Calculated properties

Task: estimate the r²SCAN+rVV10 result for KAgHg2Cl8 (P-1).
Answer: field gradient Vzz (Ag) -11.9 ×10²¹ V/m² and field gradient's asymmetry (Ag) 0.11

Task: estimate the r2SCAN result for SrScPt (P4/nmm).
Answer: field gradient Vzz (Pt) -19.2 ×10²¹ V/m² and field gradient's asymmetry (Pt) 0.00

Q: What does r2SCAN give for Hf2Pt (I4/mmm)?
A: The field gradient Vzz (Hf) is 10.6 ×10²¹ V/m², the quadrupole coupling size (Hf) is 864 MHz, the highest NQR line (Hf) is 185 MHz, the field gradient Vzz (Pt) is -19.7 ×10²¹ V/m² and the field gradient's asymmetry (Pt) is 0.00.

Q: What does r²SCAN+rVV10 give for AuI (Cmme)?
A: The field gradient Vzz (Au) is -26.3 ×10²¹ V/m², the field gradient's asymmetry (Au) is 0.10, the quadrupole coupling size (Au) is 347 MHz and the highest NQR line (Au) is 174 MHz.

Task: estimate the r2SCAN result for SrAuSn2 (P21/m).
Answer: field gradient Vzz (Au) -9.77 ×10²¹ V/m² and field gradient's asymmetry (Au) 0.03

Task: estimate the r2SCAN result for CaAu2Zn3 (P6/mmm).
Answer: field gradient Vzz (Au) -10.3 ×10²¹ V/m² and field gradient's asymmetry (Au) 0.00

Task: estimate the r²SCAN+rVV10 result for GaIrSe3 (P21/m).
Answer: field gradient Vzz (Ir) 12.2 ×10²¹ V/m², field gradient's asymmetry (Ir) 0.87, quadrupole coupling size (Ir) 240 MHz and highest NQR line (Ir) 134 MHz

Q: What does r²SCAN+rVV10 give for KAu2PuBr8 (P-1)?
A: The field gradient Vzz (Au) is -24.2 ×10²¹ V/m² and the field gradient's asymmetry (Au) is 0.27.